First-principles data

With r2SCAN meta-GGA, we obtain for the 193Ir Mössbauer parameters of LiIrGe [P4/nmm] a ΔEQ(Ir) of 3.59 mm/s, a Vzz(Ir) of 23.3 ×10²¹ V/m² and an asymmetry parameter of the electric field gradient at Ir of 0.00.

Calculations on the 193Ir Mössbauer parameters of LaIrAsO [P4/nmm] with r2SCAN meta-GGA yield a ΔEQ(Ir) of 0.45 mm/s, a Vzz(Ir) of 2.90 ×10²¹ V/m² and an asymmetry parameter of the electric field gradient at Ir of 0.00.

Calculations on the 197Au Mössbauer parameters of Zr2AuSb3 [P-4m2] with r2SCAN meta-GGA yield a ΔEQ(Au) of 2.18 mm/s, a Vzz(Au) of 20.5 ×10²¹ V/m² and an asymmetry parameter of the electric field gradient at Au of 0.00.

With r2SCAN meta-GGA, we obtain for the 193Ir Mössbauer spectrum of Hf2ZrIrAg2Al3 [Amm2] a ΔEQ(Ir) of -2.22 mm/s, a Vzz(Ir) of -14.4 ×10²¹ V/m² and an asymmetry parameter of the electric field gradient at Ir of 0.04.

Calculations on the 193Ir Mössbauer parameters of Hf5IrZn4 [P4/mmm] with r2SCAN meta-GGA yield a ΔEQ(Ir) of -2.92 mm/s, a Vzz(Ir) of -19.0 ×10²¹ V/m² and an asymmetry parameter of the electric field gradient at Ir of 0.00.

With r²SCAN+rVV10, we obtain for the 197Au Mössbauer parameters of CsAuSnSe3 [C2/m] a ΔEQ(Au) of -5.49 mm/s, a Vzz(Au) of -51.8 ×10²¹ V/m² and an asymmetry parameter of the electric field gradient at Au of 0.07.

With r2SCAN meta-GGA, we obtain for the 193Ir Mössbauer parameters of Sc4IrAg3 [P4/mmm] a ΔEQ(Ir) of -0.52 mm/s, a Vzz(Ir) of -3.35 ×10²¹ V/m² and an asymmetry parameter of the electric field gradient at Ir of 0.00.

Calculations on the 197Au Mössbauer spectrum of HfTiAuN [Cmcm] with r2SCAN meta-GGA yield a ΔEQ(Au) of 3.21 mm/s, a Vzz(Au) of 30.2 ×10²¹ V/m² and an asymmetry parameter of the electric field gradient at Au of 0.13.

Calculations on the 197Au Mössbauer spectrum of Au4Zn3Al [I4/mmm] with r2SCAN meta-GGA yield a ΔEQ(Au) of -0.18 mm/s.

With r2SCAN meta-GGA, we obtain for the 193Ir Mössbauer parameters of MgIrO4 [Pnc2] a ΔEQ(Ir) of -4.99 mm/s, a Vzz(Ir) of -32.3 ×10²¹ V/m² and an asymmetry parameter of the electric field gradient at Ir of 0.10.

With r2SCAN meta-GGA, we obtain for the 193Ir Mössbauer spectrum of LaIrAuAl5 [Imm2] a ΔEQ(Ir) of 0.12 mm/s.

With r2SCAN meta-GGA, we obtain for the 193Ir Mössbauer parameters of TiIrZn2 [Pmmn] a ΔEQ(Ir) of -0.85 mm/s, a Vzz(Ir) of -5.21 ×10²¹ V/m² and an asymmetry parameter of the electric field gradient at Ir of 0.61.